Simulation summary

cubic BN (boron nitride) in F$\bar{4}$3m, $\mathrm{Vac_{B}}$–$\mathrm{O_{N}}$, charge 0, spin 1, about C3v symmetry, nucleus: B with 4 N at 1.56 Å, 2.88 Å from the atom with the most spin, mean of 6 alike
functional: PBEsol on HSE06 geometries
isotropic ¹¹B hyperfine coupling a: -0.92 MHz
axial ¹¹B hyperfine coupling b (A∥ = a + 2b): 0.33 MHz
quadrupole coupling eQVzz/h of ¹¹B: -0.04 MHz
net spin on the atom (in its Voronoi cell): -0.001 electrons